{"compound": "bare β-Si3N4(0001)", "system": "C atom (in C5HF6O2; bonded to O and 2 C, and to N of the surface; one of 2 alike) of reacted hexafluoroacetylacetone (enol) (split into C5HF6O2 (on N and Si) and H (on N)), coverage 0.67 per nm²", "method": "r2SCAN ΔSCF on r2SCAN+rVV10 geometries", "remark": "its lab check passed, but had no case like this; the surface is metastable, as it has a lower form; other products may be lower", "binding energy Eb of the carbon 1s level with respect to the vacuum level of the surface without adsorbates (calibrated to one measured line) [eV]": 293.69}
{"compound": "hydroxylated (010) surface of β-Ga2O3 with OH densities of 5.8 nm⁻² (terminal) and 5.8 nm⁻² (bridging)", "system": "C atom (in C2H5Ga; bonded to 3 H and C) of the adsorbed product of the step O-H* + O-GaEt2* → (O)2GaEt* + C2H6 (earlier: GaEt3 binds at O-H and loses Et as C2H6), coverage 0.73 per nm²", "method": "PBEsol ΔSCF on r2SCAN+rVV10 geometries", "remark": "its lab check passed, but had no case like this; the product may have lower forms", "binding energy Eb of the carbon 1s level with respect to the vacuum level of the surface without adsorbates (calibrated to one measured line) [eV]": 289.36}
{"compound": "amorphous HfO2 with 6.7 OH per nm²", "system": "C atom (bonded to 2 H and 2 F) of intact adsorbed CH2F2, coverage 0.84 per nm²", "method": "r2SCAN ΔSCF on r2SCAN+rVV10 geometries", "remark": "its lab check passed, but had no case like this; one small patch, and a learned potential made the glass; less sure, as electrons probably drifted into a level that the hole pulls down", "binding energy Eb of the carbon 1s level with respect to the vacuum level of the surface without adsorbates (calibrated to one measured line) [eV]": 294.92}
{"compound": "bare anatase TiO2(101)", "system": "C atom (in C6H14N; bonded to 3 H and C; one of 4 alike) of the adsorbed product of the step SiH3* → SiH2* + H* (earlier: SiH3(NiPr2) dissociates at its bond to NiPr2), coverage 0.86 per nm²", "method": "PBEsol ΔSCF on r2SCAN+rVV10 geometries", "remark": "its lab check passed, but had no case like this; the product may have lower forms", "binding energy Eb of the carbon 1s level with respect to the vacuum level of the surface without adsorbates (calibrated to one measured line) [eV]": 289.63}